Compound	System	Functional	Remark	Result
amorphous SiO2 with 4.1 OH per nm²	reaction C7H18NO2Si* + H* → C3H9N + C4H10O2Si* at a full inhibitor layer of (3-aminopropyl)triethoxysilane (bound by APTES + H* → SiC7H18NO2* + C2H6O; 1.4 per nm²), 1.45 nm² cell	optB88-vdW//r2SCAN+rVV10	r2SCAN+rVV10 missed its lab check on layers' densities and losses; a higher saddle may lie on the way; one patch of a glass that a learned potential made; the saddle covers only part of the step; the slab has a lower form	activation barrier 2.59 eV
Si(100)-(2×1), with one H on each dimer atom	reaction GeCl4 → GeCl3* + Cl*, 1.18 nm² cell	rev-vdW-DF2//r2SCAN+rVV10	r2SCAN+rVV10 missed its lab check on barriers	activation barrier (from the adsorbed state) 2.03 eV; transition-state energy (relative to the separated reactants) 1.72 eV